band alignment in DD-RSH-CAM (as a correction to r²SCAN+rVV10) gives the (11-1) surface of Ga(OH)2F (P-1) (against: InP) (remark: about 0.5 eV more on a face of like energy) a conduction band discontinuity ΔEc relative to InP calculated with DD-RSH-CAM of 0.76 eV and a minimum carrier injection barrier from InP (DD-RSH-CAM) of 0.76 eV.